crystal & case & functional & remark & energy difference from the polar Pca2_1 film, E − E_film(Pca2_1) [meV per formula unit] \\
\hline
tetragonal (P42/nmc) Hf0.5Zr0.5O2 with Er on 6.25% of the cation sites and compensating vacancies on 1.56% of the O sites & clamped to the polar phase's (001) plane at -2% biaxial strain, in its own lowest orientation, one quasi-random Hf15Zr15Er2O63 cell & r2SCAN meta-GGA & the same calculation in r2SCAN+rVV10 missed its lab check & 17.1 \\
polar Pca2₁ phase of HfO2 with 6.25 cat.% Lu and compensating vacancies on 1.56% of O sites & in-plane cell vectors of the polar phase's (111) plane scaled by 0% biaxial strain, own orientation of lowest energy, one special quasi-random Hf30Lu2O63 cell & HSE06 on r2SCAN+rVV10 geometries & not checked against measurements & 0.0 \\